Relaxed structures from a DFT study of Co(CO)4 adsorbed on Al/Co-terminated CoAl(110) precovered with 4.4 CO per nm²

They can include metastable forms and reference structures, such as a clean host or a free molecule. Learned potentials proposed many of the starting structures, and made any amorphous part.

A slab (Al32C8Co33O8), relaxed in rev-vdW-DF2 with the first 32 atoms held:
81
Lattice="9.8332 0 0 -3.2777 9.2708 0 0 0 22.5" pbc="T T F"
Al 0 0 6
Co 2.458 0 6
Al 4.917 0 6
Co 7.375 0 6
Co -0.819 2.318 6
Al 1.639 2.318 6
Co 4.097 2.318 6
Al 6.555 2.318 6
Al -1.639 4.635 6
Co 0.819 4.635 6
Al 3.278 4.635 6
Co 5.736 4.635 6
Co -2.458 6.953 6
Al 0 6.953 6
Co 2.458 6.953 6
Al 4.917 6.953 6
Co 0.819 1.159 8.007
Al 3.278 1.159 8.007
Co 5.736 1.159 8.007
Al 8.194 1.159 8.007
Al 0 3.477 8.007
Co 2.458 3.477 8.007
Al 4.917 3.477 8.007
Co 7.375 3.477 8.007
Co -0.819 5.794 8.007
Al 1.639 5.794 8.007
Co 4.097 5.794 8.007
Al 6.555 5.794 8.007
Al -1.639 8.112 8.007
Co 0.819 8.112 8.007
Al 3.278 8.112 8.007
Co 5.736 8.112 8.007
Co 2.46 0.022 10.036
Al 9.827 0.013 10.016
Co -0.817 2.319 10.047
Al 1.651 2.325 9.996
Co 4.106 2.292 10.008
Al 6.566 2.312 10.016
Al -1.633 4.649 9.977
Co 0.819 4.636 9.971
Al 3.274 4.617 9.989
Co 5.73 4.637 10.004
Co 2.461 6.947 10.036
Al -0.008 6.957 9.992
Al 4.9 6.955 10.005
Co 7.35 6.97 9.987
Al 1.642 9.259 10.025
Co 4.111 9.266 10.068
Co 2.471 3.462 11.915
Co -0.834 5.797 11.899
Co 5.772 1.188 12.01
Al 0.022 3.507 12.031
Al 4.934 3.454 12.02
Co 7.399 3.57 12.021
Al 1.616 5.754 12.026
Al 6.537 5.808 11.995
Al -1.678 8.124 11.995
Co 5.732 8.076 12.044
Co 0.868 1.201 12.062
Co 4.057 5.735 12.052
Co 0.72 8.006 12.089
Al 3.233 8.083 12.122
Al 3.333 1.147 12.181
Al 8.253 1.187 12.197
C 6.499 0.871 13.676
C 7.484 3.882 13.732
C 0.863 1.362 13.792
C 3.91 5.408 13.755
C 0.279 7.714 13.805
C 5.798 7.935 13.784
O 7.636 1.084 14.13
Co 1.668 9.267 14.062
O -0.32 7.154 14.66
O 0.813 1.446 14.947
O 7.522 4.088 14.873
O 3.829 5.206 14.895
O 5.851 7.829 14.936
C 3.993 1.157 15.038
C 2.406 8.362 15.392
O 3.619 1.95 15.786
O 2.856 7.847 16.314

A slab (Al32C8Co33O8), relaxed in rev-vdW-DF2 with the first 32 atoms held:
81
Lattice="9.8332 0 0 -3.2777 9.2708 0 0 0 22.5" pbc="T T F"
Al 0 0 6
Co 2.458 0 6
Al 4.917 0 6
Co 7.375 0 6
Co -0.819 2.318 6
Al 1.639 2.318 6
Co 4.097 2.318 6
Al 6.555 2.318 6
Al -1.639 4.635 6
Co 0.819 4.635 6
Al 3.278 4.635 6
Co 5.736 4.635 6
Co -2.458 6.953 6
Al 0 6.953 6
Co 2.458 6.953 6
Al 4.917 6.953 6
Co 0.819 1.159 8.007
Al 3.278 1.159 8.007
Co 5.736 1.159 8.007
Al 8.194 1.159 8.007
Al 0 3.477 8.007
Co 2.458 3.477 8.007
Al 4.917 3.477 8.007
Co 7.375 3.477 8.007
Co -0.819 5.794 8.007
Al 1.639 5.794 8.007
Co 4.097 5.794 8.007
Al 6.555 5.794 8.007
Al -1.639 8.112 8.007
Co 0.819 8.112 8.007
Al 3.278 8.112 8.007
Co 5.736 8.112 8.007
Al 4.913 0.015 10.035
Co -0.792 2.294 10
Al 1.657 2.313 10.038
Co 4.087 2.324 10.037
Al 6.559 2.317 10.005
Co 0.825 4.625 10.025
Al 3.28 4.64 10.005
Co 5.74 4.638 9.971
Al 8.198 4.617 9.987
Co -2.455 6.947 10.018
Al -0.007 6.947 10.006
Co 2.435 6.969 9.994
Al 4.908 6.952 9.982
Al -3.271 9.26 10.012
Co 4.099 9.269 10.023
Co 2.469 0.006 10.057
Co 7.416 3.463 11.908
Co 4.096 5.837 11.898
Al 8.202 1.148 12.035
Al 0.014 3.443 12.022
Al 4.97 3.566 11.996
Al 1.648 5.8 12.005
Al 6.557 5.78 12.002
Al -1.64 8.087 12.049
Al 3.259 8.124 12.033
Co 0.813 1.128 12.074
Co 5.784 1.188 12.061
Co 2.506 3.51 12.149
Co -0.846 5.727 12.056
Co 0.811 8.062 12.061
Co 5.708 8.056 12.057
Al 3.29 1.133 12.176
C 0.634 1.196 13.812
C 2.263 3.962 13.823
C -1.023 5.476 13.771
C 5.558 7.799 13.776
C 0.912 7.924 13.799
C 6.073 1.236 13.93
Co 4.544 2.331 13.949
O 6.802 0.823 14.77
C 5.198 3.715 14.861
O 2.002 4.296 14.908
O -1.13 5.33 14.916
O 5.494 7.637 14.921
O 0.985 7.8 14.949
O 0.49 1.244 14.96
C 3.652 1.526 15.262
O 5.606 4.553 15.539
O 3.159 1.074 16.197

A slab (Al32C8Co33O8), relaxed in rev-vdW-DF2 with the first 32 atoms held:
81
Lattice="9.8332 0 0 -3.2777 9.2708 0 0 0 22.5" pbc="T T F"
Al 0 0 6
Co 2.458 0 6
Al 4.917 0 6
Co 7.375 0 6
Co -0.819 2.318 6
Al 1.639 2.318 6
Co 4.097 2.318 6
Al 6.555 2.318 6
Al -1.639 4.635 6
Co 0.819 4.635 6
Al 3.278 4.635 6
Co 5.736 4.635 6
Co -2.458 6.953 6
Al 0 6.953 6
Co 2.458 6.953 6
Al 4.917 6.953 6
Co 0.819 1.159 8.007
Al 3.278 1.159 8.007
Co 5.736 1.159 8.007
Al 8.194 1.159 8.007
Al 0 3.477 8.007
Co 2.458 3.477 8.007
Al 4.917 3.477 8.007
Co 7.375 3.477 8.007
Co -0.819 5.794 8.007
Al 1.639 5.794 8.007
Co 4.097 5.794 8.007
Al 6.555 5.794 8.007
Al -1.639 8.112 8.007
Co 0.819 8.112 8.007
Al 3.278 8.112 8.007
Co 5.736 8.112 8.007
Al -0.004 0.013 10.025
Al 1.646 2.315 9.992
Co 4.122 2.301 9.987
Al 6.572 2.316 10.005
Co 9.01 2.324 10.036
Co 0.819 4.635 9.971
Al 3.272 4.622 9.977
Co 5.741 4.634 10.004
Al -1.636 4.655 9.989
Al -0.013 6.946 9.996
Co -2.468 6.979 10.008
Co 2.455 6.952 10.047
Al 4.906 6.959 10.017
Co -0.822 9.249 10.036
Al 1.645 9.258 10.016
Co 7.361 0.005 10.068
Co 2.472 3.475 11.898
Co -0.833 5.809 11.915
Al 3.316 1.147 11.994
Co 5.74 1.194 12.044
Al 0.022 3.517 12.026
Al 4.934 3.463 11.994
Co 4.073 5.701 12.021
Al 1.617 5.764 12.031
Al 6.537 5.818 12.019
Co 5.7 8.084 12.011
Al 8.238 1.189 12.124
Co 0.92 1.266 12.089
Co 7.415 3.538 12.052
Co 0.77 8.07 12.062
Al -1.695 8.124 12.181
Al 3.218 8.084 12.197
C 3.988 5.388 13.732
C 4.972 8.4 13.677
C 5.67 1.336 13.784
C 1.363 1.56 13.803
C 7.553 3.876 13.753
C 0.771 7.906 13.792
Co 9.797 0.014 14.061
O 3.835 8.186 14.13
O 1.963 2.117 14.658
O 5.615 1.441 14.936
O 7.627 4.087 14.892
O 3.95 5.181 14.873
O 0.819 7.819 14.947
C -2.364 8.135 15.055
C 9.052 0.933 15.377
O -1.99 7.353 15.813
O 8.598 1.459 16.291

A slab (Al32C8Co33O8), relaxed in rev-vdW-DF2 with the first 32 atoms held:
81
Lattice="9.8332 0 0 -3.2777 9.2708 0 0 0 22.5" pbc="T T F"
Al 0 0 6
Co 2.458 0 6
Al 4.917 0 6
Co 7.375 0 6
Co -0.819 2.318 6
Al 1.639 2.318 6
Co 4.097 2.318 6
Al 6.555 2.318 6
Al -1.639 4.635 6
Co 0.819 4.635 6
Al 3.278 4.635 6
Co 5.736 4.635 6
Co -2.458 6.953 6
Al 0 6.953 6
Co 2.458 6.953 6
Al 4.917 6.953 6
Co 0.819 1.159 8.007
Al 3.278 1.159 8.007
Co 5.736 1.159 8.007
Al 8.194 1.159 8.007
Al 0 3.477 8.007
Co 2.458 3.477 8.007
Al 4.917 3.477 8.007
Co 7.375 3.477 8.007
Co -0.819 5.794 8.007
Al 1.639 5.794 8.007
Co 4.097 5.794 8.007
Al 6.555 5.794 8.007
Al -1.639 8.112 8.007
Co 0.819 8.112 8.007
Al 3.278 8.112 8.007
Co 5.736 8.112 8.007
Co 2.453 0.021 10.035
Al 9.82 0.006 10.015
Co -0.813 2.311 10.046
Al 1.653 2.319 10.019
Co 4.091 2.314 10.036
Al 6.566 2.31 10.026
Al -1.624 4.641 9.978
Co 0.845 4.622 9.993
Al 3.292 4.637 9.991
Co 5.758 4.622 9.986
Al 4.894 6.947 9.986
Al -0.013 6.955 9.985
Co 2.439 6.971 10.005
Co 7.346 6.963 9.983
Al 1.632 9.27 10.026
Co 4.104 9.265 10.069
Co -0.823 5.788 11.889
Co 4.088 5.79 11.9
Co 5.753 1.192 12.021
Al 0.028 3.493 12.027
Al 4.952 3.484 12.043
Co 7.418 3.559 12.038
Al 1.635 5.788 12.005
Al 6.543 5.792 11.996
Co 5.697 8.043 12.041
Al -1.7 8.112 11.985
Co 0.845 1.167 12.062
Co 2.508 3.521 12.078
Co 0.687 8.009 12.081
Al 3.211 8.084 12.117
Al 3.321 1.154 12.187
Al 8.242 1.176 12.207
C 6.48 0.855 13.687
C 0.823 1.16 13.805
C 2.622 3.894 13.775
C 7.536 3.854 13.751
C 0.214 7.688 13.773
C 5.661 7.751 13.756
O 7.623 1.051 14.134
Co 1.674 9.206 14.058
O -0.397 7.144 14.63
O 7.604 4.048 14.893
O 2.675 4.149 14.907
O 5.674 7.574 14.902
O 0.791 1.154 14.962
C 4.009 0.938 15.203
C 2.435 8.148 15.256
O 3.605 1.557 16.084
O 2.868 7.492 16.094

A slab (Al32C8Co33O8), relaxed in rev-vdW-DF2 with the first 32 atoms held:
81
Lattice="9.8332 0 0 -3.2777 9.2708 0 0 0 22.5" pbc="T T F"
Al 0 0 6
Co 2.458 0 6
Al 4.917 0 6
Co 7.375 0 6
Co -0.819 2.318 6
Al 1.639 2.318 6
Co 4.097 2.318 6
Al 6.555 2.318 6
Al -1.639 4.635 6
Co 0.819 4.635 6
Al 3.278 4.635 6
Co 5.736 4.635 6
Co -2.458 6.953 6
Al 0 6.953 6
Co 2.458 6.953 6
Al 4.917 6.953 6
Co 0.819 1.159 8.007
Al 3.278 1.159 8.007
Co 5.736 1.159 8.007
Al 8.194 1.159 8.007
Al 0 3.477 8.007
Co 2.458 3.477 8.007
Al 4.917 3.477 8.007
Co 7.375 3.477 8.007
Co -0.819 5.794 8.007
Al 1.639 5.794 8.007
Co 4.097 5.794 8.007
Al 6.555 5.794 8.007
Al -1.639 8.112 8.007
Co 0.819 8.112 8.007
Al 3.278 8.112 8.007
Co 5.736 8.112 8.007
Co 2.46 0.006 10.036
Al 4.916 0.006 10.027
Co 7.352 0.012 10.006
Co -0.798 2.298 9.993
Al 1.643 2.304 10.018
Co 4.076 2.316 10.034
Al 6.55 2.33 9.985
Co 0.828 4.631 10.046
Al 3.267 4.646 10.015
Al 8.194 4.62 9.978
Co 5.717 4.66 9.983
Co -2.438 6.937 9.987
Al 0.012 6.945 10.027
Al 4.915 6.976 9.986
Al 6.559 9.257 9.991
Co 2.467 6.948 10.07
Co 7.38 3.482 11.889
Co 5.738 8.122 11.9
Al 8.2 1.165 12.005
Al -0.005 3.444 12.026
Al 4.895 3.534 11.984
Co -0.884 5.725 12.037
Al 6.553 5.808 11.996
Co 4.148 5.853 12.041
Al -1.633 8.075 12.045
Co 0.793 8.086 12.023
Co 0.796 1.097 12.078
Co 5.789 1.32 12.079
Co 2.458 3.449 12.061
Al 3.284 8.184 12.12
Al 3.299 1.119 12.184
Al 1.638 5.743 12.206
C -1.121 5.498 13.749
C 1.353 7.51 13.689
C 0.499 0.861 13.778
C 5.938 1.875 13.769
C 2.45 3.467 13.804
C 4.411 5.969 13.758
O 1.546 6.367 14.136
Co 1.729 9.255 14.056
O 6.245 2.634 14.626
O 0.292 0.722 14.911
O -1.28 5.359 14.89
O 4.581 6.004 14.904
O 2.439 3.495 14.962
C 3.764 0.541 15.22
C 3.004 8.891 15.228
O 3.788 8.711 16.049
O 3.058 0.724 16.11

A slab (Al32C8Co33O8), relaxed in rev-vdW-DF2 with the first 32 atoms held:
81
Lattice="9.8332 0 0 -3.2777 9.2708 0 0 0 22.5" pbc="T T F"
Al 0 0 6
Co 2.458 0 6
Al 4.917 0 6
Co 7.375 0 6
Co -0.819 2.318 6
Al 1.639 2.318 6
Co 4.097 2.318 6
Al 6.555 2.318 6
Al -1.639 4.635 6
Co 0.819 4.635 6
Al 3.278 4.635 6
Co 5.736 4.635 6
Co -2.458 6.953 6
Al 0 6.953 6
Co 2.458 6.953 6
Al 4.917 6.953 6
Co 0.819 1.159 8.007
Al 3.278 1.159 8.007
Co 5.736 1.159 8.007
Al 8.194 1.159 8.007
Al 0 3.477 8.007
Co 2.458 3.477 8.007
Al 4.917 3.477 8.007
Co 7.375 3.477 8.007
Co -0.819 5.794 8.007
Al 1.639 5.794 8.007
Co 4.097 5.794 8.007
Al 6.555 5.794 8.007
Al -1.639 8.112 8.007
Co 0.819 8.112 8.007
Al 3.278 8.112 8.007
Co 5.736 8.112 8.007
Al 4.921 0.019 9.989
Co 7.376 -0.001 9.971
Al 1.629 2.323 10.016
Co 4.088 2.343 10.009
Al 6.544 2.31 9.996
Co 9.012 2.316 10.047
Al -1.633 4.622 10.016
Al 3.275 4.647 10.025
Co 5.734 4.613 10.037
Co -2.433 6.936 9.988
Al 4.924 6.949 9.993
Al 0.017 6.951 10.005
Co 2.456 6.959 10.034
Co -0.813 9.268 10.005
Al 6.55 9.257 9.977
Co 0.805 4.639 10.067
Co 5.724 1.173 11.915
Co 5.75 8.109 11.899
Co 0.797 1.066 12.021
Al 8.173 1.128 12.032
Al 3.261 1.18 12.021
Co 2.423 3.448 12.008
Co -0.815 5.83 12.044
Al 6.593 5.783 11.996
Al -1.621 8.098 11.996
Al 3.301 8.152 12.024
Co 7.328 3.435 12.062
Al 1.683 5.821 12.118
Co 4.194 5.9 12.09
Co 0.861 8.17 12.052
Al -0.058 3.449 12.198
Al 4.863 3.487 12.182
C 0.716 0.756 13.733
C 1.697 3.765 13.674
C 7.338 3.28 13.793
C -0.877 5.973 13.784
C 4.626 6.197 13.808
C 1.025 8.477 13.757
O 0.56 3.554 14.128
Co 3.257 4.627 14.063
O 5.215 6.766 14.664
O 0.681 0.551 14.875
O 7.391 3.201 14.948
O -0.926 6.08 14.936
O 1.121 8.662 14.899
C 4.215 3.45 15.014
C 2.527 5.511 15.411
O 4.587 2.641 15.747
O 2.077 6.012 16.341
